First-principles data

RuFeBa2O6 (P6_3mc, hexagonal)
functional: a test of r2SCAN's magnetic order (no splitting calculated)
mean altermagnetic spin-splitting energy calculated with the HSE06 hybrid functional: 0.000 eV

CuY2KSe4 (Cmcm, orthorhombic)
functional: DFT-HSE06
calculated band gap: 1.68 eV